Calculated properties

According to TASK, YAgS2 (space group C2) has a hole effective mass (harmonic mean over directions) of 0.663 mₑ.
According to DFT-r2SCAN, ordered Zn0.5Cd0.5InGaSe2Te2 (space group C2) has a hole effective mass (harmonic mean over directions) of 0.283 mₑ and a formation energy referenced to the C2 phases of CdInGaSe2Te2 and ZnInGaSe2Te2 of 3.576 meV per atom.
According to optB88-vdW, TlHClBr (space group Cm) (remark: doubtful) has a hole effective mass (harmonic mean over directions) of 2.850 mₑ.
According to GLLB-SC, the beryllium cadmium mercury telluride BeCdHgTe3 (space group Cm) has a hole effective mass (harmonic mean over directions) of 0.211 mₑ.